CaSnSe₂F (P4/nmm) by r2SCAN+rVV10 => monolayer strain on release from the crystal -0.3 %, interlayer spacing in the crystal 14.80 angstrom, nearest atom-pair distance across the interlayer gap 3.76 angstrom
Nd₂Te₅ (Cmcm) by r2SCAN+rVV10 => monolayer strain on release from the crystal 0.0 %, interlayer spacing in the crystal 22.30 angstrom, nearest atom-pair distance across the interlayer gap 4.34 angstrom
YCI (C2/m) by r2SCAN+rVV10 => monolayer strain on release from the crystal 0.0 %, interlayer spacing in the crystal 10.45 angstrom, nearest atom-pair distance across the interlayer gap 4.18 angstrom
SnAsTe₃ (R3m) by r2SCAN+rVV10 => monolayer strain on release from the crystal -0.7 %, interlayer spacing in the crystal 10.10 angstrom, nearest atom-pair distance across the interlayer gap 3.82 angstrom
MnTa₂S₅ (Cmcm) by r2SCAN+rVV10 => monolayer strain on release from the crystal 0.0 %, interlayer spacing in the crystal 6.33 angstrom, nearest atom-pair distance across the interlayer gap 3.50 angstrom
CoPt₂Te₆ (P-31m) by r2SCAN+rVV10 => monolayer strain on release from the crystal -3.6 %, interlayer spacing in the crystal 5.33 angstrom, nearest atom-pair distance across the interlayer gap 3.45 angstrom
Ba₂CuAg (R3m) by r2SCAN+rVV10 => monolayer strain on release from the crystal -0.4 %, interlayer spacing in the crystal 8.23 angstrom, nearest atom-pair distance across the interlayer gap 4.85 angstrom
Ni₃P₂Se₈ (P-3m1) by r2SCAN+rVV10 => monolayer strain on release from the crystal -3.0 %, interlayer spacing in the crystal 6.93 angstrom, nearest atom-pair distance across the interlayer gap 3.16 angstrom
tantalum disulfide (C2/m) by r2SCAN+rVV10 => monolayer strain on release from the crystal 0.0 %, interlayer spacing in the crystal 5.94 angstrom, nearest atom-pair distance across the interlayer gap 3.44 angstrom
tantalum diselenide (R3m), layer: kind 1 of 2 by r2SCAN+rVV10 => monolayer strain on release from the crystal 0.6 %, interlayer spacing in the crystal 6.36 angstrom, nearest atom-pair distance across the interlayer gap 3.64 angstrom
Ni5AlSe2 (I4/mmm) by r2SCAN+rVV10 => monolayer strain on release from the crystal -0.4 %, interlayer spacing in the crystal 9.15 angstrom, nearest atom-pair distance across the interlayer gap 3.68 angstrom
ZnGeSe2 (R3m) by r2SCAN+rVV10 => monolayer strain on release from the crystal -1.2 %, interlayer spacing in the crystal 7.09 angstrom, nearest atom-pair distance across the interlayer gap 3.26 angstrom
Ni₅SiTe₂ (I4/mmm) by r2SCAN+rVV10 => monolayer strain on release from the crystal -0.3 %, interlayer spacing in the crystal 9.60 angstrom, nearest atom-pair distance across the interlayer gap 3.88 angstrom
In₂Nb₃S₆ (R32) by r2SCAN+rVV10 => monolayer strain on release from the crystal 0.0 %, interlayer spacing in the crystal 8.11 angstrom, nearest atom-pair distance across the interlayer gap 3.45 angstrom
SrCaRhGa (R3m) by r2SCAN+rVV10 => monolayer strain on release from the crystal 1.4 %, interlayer spacing in the crystal 7.71 angstrom, nearest atom-pair distance across the interlayer gap 4.43 angstrom
La₆TeBr₈ (R-3) by r2SCAN+rVV10 => monolayer strain on release from the crystal -0.4 %, interlayer spacing in the crystal 10.06 angstrom, nearest atom-pair distance across the interlayer gap 3.85 angstrom